Calculations on a sheet of V2Cl3Br3 with hybrid DFT (HSE06) yield a largest single-site spin moment (m_max) of 1.932 μB.